DFT results

Task: estimate the r²SCAN result for Sb-doped MgZnO2 (Pmc2₁) with 3.12% of the Mg sites replaced by Sb (6.6×10²⁰ cm⁻³) (ordered alloy, periodic array of neutral dopants, at the undoped r2SCAN lattice, site symmetry m) (remark: not checked against measurements).
Answer: mean nearest-neighbour distance of antimony 2.170 Å, shortest nearest-neighbour bond length at the antimony atom 2.033 Å, longest first-neighbour distance around the antimony atom 2.581 Å, shift of Sb away from its nominal lattice site 0.20 Å and avg. NN bond length of the replaced host atom (undoped) 1.964 Å